Simulation summary

r2SCAN+rVV10 predicts that a free-standing 2D crystal of NiTa2F12 (P-1, No. 2) (N = 2 layers) has an EA of 5.01 eV.

AM05 gives Mg2Pb3S3Se2 (11-20) (R-3m, No. 166) (6.0-Å-thick slab) an EA of 4.07 eV.

DFT-HSE06 predicts that NaLi2LaP2 (11-20) (P-3m1, No. 164) (10.7-Å-thick slab) has an EA of 2.55 eV.

MS-PBEl gives the (0001) surface of Mg3Bi2 (R-3c) (8.6 Å film) an EA of 3.32 eV.

optB86b-vdW gives Pb2CdSe2Te (010) (Immm, No. 71) (12.1-Å-thick slab) an EA of 4.26 eV.

GAM predicts that RbLiCd3O4 (010) (Cm, No. 8) (3.7-Å-thick slab) has an EA of 2.10 eV.

DFT-r2SCAN predicts that KLiRhF6 (11-20) (P312, No. 149) (7.8-Å-thick slab) has an EA of 7.12 eV.

rVV10 predicts that a free-standing 2D crystal of La2SnI2 (P-3m1, No. 164) (layer number N = 1) has an EA of 4.30 eV.